Calculated properties

HSE06 hybrid DFT gives the complex formed by substitutional Ga and substitutional Bi (GaGe–BiGe) in Ge (most stable geometry for each charge state) a change in formation energy at a hydrostatic volume change of -1.5% (charge 0) of 112 meV, a change in formation energy at a hydrostatic volume change of +1.5% (charge 0) of -109 meV, a change in formation energy at -2% biaxial strain in the (001) plane in the most favourable orientation (charge 0) of 193 meV, a change in formation energy at +2% biaxial strain in the (001) plane in the most favourable orientation (charge 0) of -192 meV, a change in formation energy at -1% strain under uniaxial stress along [110] in the most favourable orientation (charge 0) of 46 meV and a change in formation energy at +1% strain under uniaxial stress along [110] in the most favourable orientation (charge 0) of -48 meV.

HSE06 hybrid DFT predicts that the complex formed by the Se vacancy and Li on the Zn site (VSe–LiZn) in ZnSe (most stable geometry for each charge state) (remark: not checked against measurements) has a change in formation energy at a hydrostatic volume change of -1.5% (charge -1, Fermi level at the valence band top) of -120 meV, a change in formation energy at a hydrostatic volume change of +1.5% (charge -1, Fermi level at the valence band top) of 89 meV, a change in formation energy at -2% biaxial strain in the (001) plane in the most favourable orientation (charge -1, Fermi level at the valence band top) of -280 meV, a change in formation energy at +2% biaxial strain in the (001) plane in the most favourable orientation (charge -1, Fermi level at the valence band top) of -47 meV, a change in formation energy at -1% strain under uniaxial stress along [110] in the most favourable orientation (charge -1, Fermi level at the valence band top) of -126 meV and a change in formation energy at +1% strain under uniaxial stress along [110] in the most favourable orientation (charge -1, Fermi level at the valence band top) of -15 meV.

HSE06 hybrid DFT gives Au on the Si site (AuSi) in low quartz (SiO$_2$) (most stable geometry for each charge state) (remark: depends on the cell's size; not checked against measurements) a change in formation energy at a hydrostatic volume change of -1.5% (charge -1, Fermi level at the valence band top) of 128 meV, a change in formation energy at a hydrostatic volume change of +1.5% (charge -1, Fermi level at the valence band top) of -112 meV, a change in formation energy at +2% biaxial strain in the (001) plane (charge -1, Fermi level at the valence band top) of -153 meV, a change in formation energy at -1% strain under uniaxial stress along [100] in the most favourable orientation (charge -1, Fermi level at the valence band top) of -13 meV and a change in formation energy at +1% strain under uniaxial stress along [100] in the most favourable orientation (charge -1, Fermi level at the valence band top) of -100 meV.

HSE06 hybrid DFT predicts that C on P's site next to P on In's site in zinc-blende InP [F-43m] (in its lowest form at each charge) has a change in formation energy at a hydrostatic volume change of -1.5% (charge 0) of -245 meV, a change in formation energy at a hydrostatic volume change of +1.5% (charge 0) of 231 meV, a change in formation energy at -2% biaxial strain in the (001) plane in the most favourable orientation (charge 0) of -343 meV, a change in formation energy at +2% biaxial strain in the (001) plane in the most favourable orientation (charge 0) of 231 meV, a change in formation energy at -1% strain under uniaxial stress along [110] in the most favourable orientation (charge 0) of -109 meV and a change in formation energy at +1% strain under uniaxial stress along [110] in the most favourable orientation (charge 0) of 36 meV.

HSE06 hybrid DFT predicts that the complex formed by Mg on the Si site and Ga on the Si site (MgSi–GaSi) in 4H-SiC (most stable geometry for each charge state) (remark: not checked against measurements) has a change in formation energy at a hydrostatic volume change of -1.5% (charge 0) of 260 meV, a change in formation energy at a hydrostatic volume change of +1.5% (charge 0) of -257 meV, a change in formation energy at -2% biaxial strain in the (001) plane (charge 0) of 670 meV, a change in formation energy at +2% biaxial strain in the (001) plane (charge 0) of -721 meV, a change in formation energy at -1% strain under uniaxial stress along [100] in the most favourable orientation (charge 0) of 127 meV and a change in formation energy at +1% strain under uniaxial stress along [100] in the most favourable orientation (charge 0) of -147 meV.

HSE06 hybrid DFT predicts that the complex formed by Sr on the Hf site and Al on the Hf site (SrHf–AlHf) in baddeleyite-type HfO$_2$ (most stable geometry for each charge state) (remark: not checked against measurements) has a change in formation energy at a hydrostatic volume change of -1.5% (charge -3, Fermi level at the valence band top) of 228 meV, a change in formation energy at a hydrostatic volume change of +1.5% (charge -3, Fermi level at the valence band top) of -186 meV, a change in formation energy at -2% biaxial strain in the (001) plane (charge -3, Fermi level at the valence band top) of 447 meV, a change in formation energy at +2% biaxial strain in the (001) plane (charge -3, Fermi level at the valence band top) of -388 meV, a change in formation energy at -1% strain under uniaxial stress along [100] (charge -3, Fermi level at the valence band top) of 184 meV and a change in formation energy at +1% strain under uniaxial stress along [100] (charge -3, Fermi level at the valence band top) of -186 meV.

HSE06 hybrid DFT gives Zn on Ga's site next to a vacancy of As in CuAu-I ordered InGaAs2 [P-4m2] (an ordered alloy, in its lowest form at each charge) (remark: not checked against measurements) a change in formation energy at a hydrostatic volume change of -1.5% (charge 0) of -74 meV, a change in formation energy at a hydrostatic volume change of +1.5% (charge 0) of 59 meV, a change in formation energy at -2% biaxial strain in the (001) plane (charge 0) of -193 meV, a change in formation energy at +2% biaxial strain in the (001) plane (charge 0) of 126 meV, a change in formation energy at -1% strain under uniaxial stress along [100] of the tetragonal cell in the most favourable orientation (charge 0) of -108 meV and a change in formation energy at +1% strain under uniaxial stress along [100] of the tetragonal cell in the most favourable orientation (charge 0) of -34 meV.

HSE06 hybrid DFT gives F on O's site next to La on Hf's site in HfZrO4 [Pc] (an ordered alloy, in its lowest form at each charge) (remark: not checked against measurements) a change in formation energy at a hydrostatic volume change of -1.5% (charge -2, Fermi level at the valence band top) of 380 meV, a change in formation energy at a hydrostatic volume change of +1.5% (charge -2, Fermi level at the valence band top) of -362 meV, a change in formation energy at -2% biaxial strain in the (001) plane (charge -2, Fermi level at the valence band top) of 427 meV, a change in formation energy at +2% biaxial strain in the (001) plane (charge -2, Fermi level at the valence band top) of -523 meV, a change in formation energy at -1% strain under uniaxial stress along [100] (charge -2, Fermi level at the valence band top) of 38 meV and a change in formation energy at +1% strain under uniaxial stress along [100] (charge -2, Fermi level at the valence band top) of -40 meV.